[r2SCAN molecular dynamics] GaN(0001) with 75% of a monolayer of Cl, counted per top Ga atom, one impact of a neutral 25 eV Ar atom, normal incidence (polar angle 0°), impact parameter 0.1 Å to the highest atom (Cl), 0.13 Å to Cl 2.1 Å above the top and 0.40 Å to Ga at the top, slab temperature 0 K (remark: one trajectory, not a mean): maximum depth d_max of Ar below the topmost host atom (negative above it) = -3.25 angstrom, minimum over time of the distance from the projectile to the nearest Cl atom = 1.60 angstrom
[r2SCAN molecular dynamics] initially bare monoclinic HfO2(-111), after adding 10.7 HF per nm², one impact of a neutral 50 eV Ar atom, incident along the normal, on a line that passes 1.26 Å from H 0.3 Å below the top and 1.79 Å from F 0.2 Å below the top, slab at 0 K (remark: one trajectory, not a mean): maximum depth d_max of Ar below the topmost host atom (negative above it) = 2.49 angstrom, minimum over time of the distance from the projectile to the nearest F atom = 1.55 angstrom, minimum over time of the distance from the projectile to the nearest H atom = 1.48 angstrom, minimum over time of the distance from the projectile to the nearest Hf atom = 1.95 angstrom, minimum over time of the distance from the projectile to the nearest O atom = 1.74 angstrom
[PBEsol molecular dynamics] adsorbate-free MgO(100), one impact of a neutral 50 eV Ar atom, normal incidence, aimed 0.1 Å from the highest atom (O), path passing 0.09 Å from O at the top and 0.10 Å from Mg 2.1 Å below the top, slab at 0 K (remark: not checked against measurements; one trajectory, not a mean): maximum depth d_max of Ar below the topmost host atom (negative above it) = 0.63 angstrom, greatest recoil energy of any of the slab's atoms = 20.05 eV
[r2SCAN molecular dynamics] bare germanium (100) with p(2×2) dimer buckling, one impact of a neutral 50 eV Ar atom, perpendicular incidence, nominal impact point 0.1 Å from the topmost Ge, incidence axis 0.10 Å from Ge in the top layer and 1.87 Å from Ge 1.6 Å below that layer, T_s = 0 K (remark: the slab is thin for this impact; one trajectory, not a mean): maximum depth d_max of Ar below the topmost host atom (negative above it) = -1.11 angstrom
[r2SCAN molecular dynamics] clean W(110), one impact of a neutral 50 eV Ar atom, incident at 30° from the normal, on a line that passes 0.55 Å from W at the top and 0.63 Å from W 2.1 Å below the top, slab at 0 K (remark: one trajectory, not a mean): maximum depth d_max of Ar below the topmost host atom (negative above it) = -1.20 angstrom, minimum over time of the distance from the projectile to the nearest W atom = 1.38 angstrom, energy of the most energetic W recoil in the target = 18.61 eV